DFT results

crystal & space group & method & m$_{spin}$(U) [μB] & expt. \\
\hline
uranium diarsenide & P4/nmm, No. 129 & BLYP & 1.73 & ordered moment 1.6 μB (for U, 4.2 K) \\
UN & Fm-3m & revTPSS & 1.05 & ordered moment 0.75 μB (NaCl type, for U, extrapolated to 0 K, neutron diffraction) \\
U3Si & I4/mcm & r2SCAN0 & 2.59 & - \\
AuCu3-type uranium trialuminide & - & revPBE & 2.10 & - \\